{"formula": "trigonal elemental selenium", "case": "As substitutional (As_Se), substitution level 1/27", "xc": "rev-vdW-DF2", "remark": "doubtful: it includes the strain energy of another functional's geometry", "substitution energy E_sub [eV]": 0.23}
{"formula": "monoclinic GaInAl2P3As", "sg": "Cm", "case": "substitutional Mg impurity at the Al site (Mg_Al) (next to 2 As and 2 P), substitution level 1/12", "xc": "SevenNet-0 (machine-learned potential)", "substitution energy E_sub [eV]": 0.57}
{"formula": "cubic ordered Ta0.5Nb0.5Cr2", "sg": "F-43m", "case": "substitutional Mn impurity at the Ta site (Mn_Ta), substitution level 1/4", "xc": "SevenNet-0 (machine-learned potential)", "substitution energy E_sub [eV]": 0.99}
{"formula": "InAl3O6", "sg": "R3", "case": "Ge substituting for Al (site 1 of 3), 1 in 12", "xc": "PBE+D3(BJ)", "substitution energy E_sub [eV]": 5.82}
{"formula": "cubic SrTiO3", "sg": "Pm-3m", "case": "Ca substituting for Sr, 1 in 8", "xc": "optB86b-vdW", "remark": "doubtful: it includes the strain energy of another functional's geometry", "substitution energy E_sub [eV]": 0.39}
{"formula": "trigonal Sn2SiGe3", "sg": "P3m1", "case": "substitutional In impurity at the Sn site (In_Sn) (site 2 of 2), substitution level 1/8", "xc": "DFT-PBE", "substitution energy E_sub [eV]": 0.27}
{"formula": "TaS2 (tantalum disulphide)", "case": "substitutional Bi impurity at the Ta site (Bi_Ta) in a sheet, substitution level 1/12", "xc": "DFT-PBE", "remark": "doubtful: it includes the strain energy of another functional's geometry", "substitution energy E_sub [eV]": 3.56}
{"formula": "rock-salt vanadium(IV) carbide", "sg": "Fm-3m", "case": "substitutional Zr impurity at the vanadium site (Zr_V), substitution level 1/16", "xc": "optB88-vdW", "remark": "doubtful: it includes the strain energy of another functional's geometry", "substitution energy E_sub [eV]": 0.29}
{"formula": "rock-salt aluminium arsenide", "sg": "Fm-3m", "case": "substitutional Hg impurity at the Al site (Hg_Al), substitution level 1/16", "xc": "optB88-vdW", "remark": "doubtful: it includes the strain energy of another functional's geometry", "substitution energy E_sub [eV]": 1.42}
{"formula": "rhombohedral Al2InSc2N5", "sg": "R3m", "case": "substitutional Zn impurity at the Al site (Zn_Al) (site 2 of 2), substitution level 1/8", "xc": "DFT (LDA)", "substitution energy E_sub [eV]": 3.90}
{"formula": "Ge3Si", "sg": "R3m", "case": "As substituting for Ge (next to 4 Ge), 1 in 21", "xc": "DFT-PBEsol", "substitution energy E_sub [eV]": 0.53}
{"formula": "orthorhombic IrTiO4", "sg": "Pmmm", "case": "substitutional N impurity at the O site (N_O) (next to 1 Ir and 2 Ti), substitution level 1/16", "xc": "DFT-PBE", "substitution energy E_sub [eV]": 3.68}
{"formula": "monoclinic ordered Mg0.4Zn0.6O", "sg": "Cm", "case": "substitutional Li impurity at the Zn site (Li_Zn) (site 3 of 3), substitution level 1/9", "xc": "MACE-MPA-0 (machine-learned potential)", "substitution energy E_sub [eV]": -0.17}
{"formula": "CuAu-ordered In0.5Ga0.5P", "sg": "P-4m2", "case": "substitutional Mg impurity at the In site (Mg_In), substitution level 1/8", "xc": "DFT-PBE", "substitution energy E_sub [eV]": 0.09}
{"formula": "rhombohedral MoTiS4", "sg": "R3m", "case": "substitutional P impurity at the S site (P_S) (site 2 of 4), substitution level 1/16", "xc": "rev-vdW-DF2", "substitution energy E_sub [eV]": 2.19}
{"formula": "NbTaS2Se2", "sg": "P3m1", "case": "As substituting for S (next to 3 Ta), 1 in 8", "xc": "vdW-DF2", "remark": "doubtful: it includes the strain energy of another functional's geometry", "substitution energy E_sub [eV]": 2.20}
{"formula": "C15 Al2Ca", "sg": "Fd-3m", "case": "substitutional Pb impurity at the Al site (Pb_Al), substitution level 1/32", "xc": "DFT (r2SCAN)", "substitution energy E_sub [eV]": 0.25}
{"formula": "WMoS2Se2", "sg": "P3m1", "case": "Cl substituting for S (next to 3 Mo), under -1.5% of biaxial strain in the (0001) plane, 1 in 8", "xc": "DFT (r2SCAN)", "remark": "doubtful: it includes the strain energy of another functional's geometry", "substitution energy E_sub [eV]": 1.10}
{"formula": "rhombohedral ordered In0.5Ga0.5Te", "sg": "R-3m", "case": "substitutional Cd impurity at the In site (Cd_In), substitution level 1/7", "xc": "DFT-PBEsol", "substitution energy E_sub [eV]": -0.03}
{"formula": "2H-tungsten(IV) sulfide", "sg": "P6_3/mmc", "case": "substitutional Fe impurity at the W site (Fe_W), substitution level 1/8", "xc": "rVV10", "substitution energy E_sub [eV]": 2.56}
{"formula": "CoFe", "sg": "R-3m", "case": "Rh substituting for Fe, 1 in 16", "xc": "DFT-PBE", "substitution energy E_sub [eV]": -0.09}
{"formula": "hexagonal MoTiN2", "sg": "P6_3/mmc", "case": "substitutional vanadium impurity at the Mo site, substitution level 1/8", "xc": "PET-MAD-S 1.6 (machine-learned potential)", "substitution energy E_sub [eV]": -1.21}
{"formula": "β-Ge3N4", "sg": "P63/m", "case": "Sb substituting for Ge, 1 in 12", "xc": "PBE+D3(BJ)", "remark": "doubtful: it includes the strain energy of another functional's geometry", "substitution energy E_sub [eV]": 3.79}
{"formula": "triclinic ZnHg2Te3", "sg": "P1", "case": "substitutional Sb impurity at the Te site (Sb_Te) (site 5 of 6), substitution level 1/12", "xc": "DFT (r2SCAN)", "substitution energy E_sub [eV]": 1.02}
{"formula": "GeSi7", "sg": "R3m", "case": "Ga substituting for Ge, under +1% of biaxial strain in the (0001) plane ({111} on the underlying cubic axes), 1 in 4", "xc": "MACE-MPA-0 (machine-learned potential)", "substitution energy E_sub [eV]": 0.30}
{"formula": "monoclinic HfTa4C5 (tetratantalum hafnium pentacarbide)", "sg": "C2/m", "case": "substitutional N impurity at the C site (N_C) (next to 6 Ta), substitution level 1/15", "xc": "DFT-PBEsol", "substitution energy E_sub [eV]": -0.94}
{"formula": "ThCr2Si2", "sg": "I4/mmm", "case": "Zr substituting for Th, 1 in 5", "xc": "DFT (r2SCAN)", "remark": "doubtful: it includes the strain energy of another functional's geometry", "substitution energy E_sub [eV]": 1.12}
{"formula": "trigonal WTaS4", "sg": "P-3m1", "case": "substitutional Br impurity at the S site (Br_S) (site 4 of 4), substitution level 1/24", "xc": "r²SCAN+D3(BJ)", "substitution energy E_sub [eV]": -0.04}
{"formula": "sillimanite (Al2SiO5)", "case": "substitutional N impurity at the O site (N_O) (next to 1 Si), substitution level 1/20", "xc": "DFT (LDA)", "remark": "doubtful: it includes the strain energy of another functional's geometry", "substitution energy E_sub [eV]": 5.06}
{"formula": "A15 SnZr3", "sg": "Pm-3n", "case": "substitutional W impurity at the Zr site (W_Zr), substitution level 1/24", "xc": "WC", "remark": "doubtful: it includes the strain energy of another functional's geometry", "substitution energy E_sub [eV]": 1.34}
{"formula": "SnSb2Te4", "case": "substitutional Al impurity at the Sn site (Al_Sn) in a sheet, biaxially strained in plane by +1%, doped at 1 in 4", "xc": "DFT-PBEsol", "substitution energy E_sub [eV]": 0.42}
{"formula": "trigonal AlBN2", "sg": "P3m1", "case": "substitutional Zn impurity at the Al site (Zn_Al), substitution level 1/9", "xc": "PET-OMat-S (machine-learned potential)", "substitution energy E_sub [eV]": 3.77}